First-principles data

Q: What does r²SCAN give for trigonal NaZr6Co4As7 (P3m1, No. 156)?
A: The theoretical band gap is 0.0 eV.

Task: estimate the HSE06 result for rhombohedral C60 polymer (C) (R-3m).
Answer: theoretical band gap 1.3 eV
As measured, C (diamond, Fd-3m) has a band gap of 5.47 eV (undoped).

Q: What does r²SCANh give for cubic PaCoSn (F-43m, No. 216)?
A: The theoretical band gap is 0.6 eV.

Q: What does DD-RSH-CAM give for rhombohedral NaNdSe2 (R-3m, No. 166) (remark: 4f levels left out)?
A: The theoretical band gap is 3.0 eV.